Simulation summary

Formula, Space group, Theory, Remark, Enthalpy of formation [eV/atom], lab value
NaHS, No. 160, DFT (PBEsol), -, -0.71, NaHS (R-3m): formation enthalpy -56.5 kcal/mol (298 K)
Al₃GaSb₃As, No. 160, PET-MAD-S 1.6 (machine-learned potential), -, -0.31, -
In₃Au₆BiSb₂, No. 8, hybrid DFT (HSE06), doubtful: it includes the strain energy of another functional's geometry, -0.07, -
MgBi₂O₄, No. 12, DFT (PBEsol), -, -1.64, -
Au₃Ag₃In₂, No. 156, hybrid DFT (HSE06), doubtful: it includes the strain energy of another functional's geometry, 0.04, -
Ca₅Mg₄Y, No. 123, DFT-LDA, doubtful: it includes the strain energy of another functional's geometry, -0.01, -
W₂IrRh, No. 139, DFT (PBEsol), -, -0.25, -
Au₆Ag₅Ge, No. 71, DFT (r2SCAN), -, -0.01, -
Mn₂Fe₃Ge₃, No. 166, DFT-LDA, doubtful: it includes the strain energy of another functional's geometry, -0.11, -
HfZn3AlGa2, C2/m, DFT (PBEsol), -, -0.18, -
Hf₂MnIr, No. 123, DFT (PBEsol), -, -0.61, -
PbGe₃Te₁₂, No. 139, DFT (r2SCAN), -, 0.02, -
Ba2CaB2Se6, C2/m, r2SCAN-L, doubtful: it includes the strain energy of another functional's geometry, -1.30, -
ZrRhGe, No. 62, DFT-LDA, doubtful: it includes the strain energy of another functional's geometry, -0.99, -
Hf2NbTe6, C2/m, optB88-vdW, -, -0.79, -
β-Co₂P₂O₇, -, DFT (PBEsol), -, -1.70, -